With WC, we obtain for BiAg₂SbF₈ (space group I4/mmm) (remark: doubtful: the cell and its end members may not have kept one structure) a ΔE_mix vs. P4/mmm AgBiF₄ and P4/mmm AgSbF₄ of -0.099 meV atom⁻¹.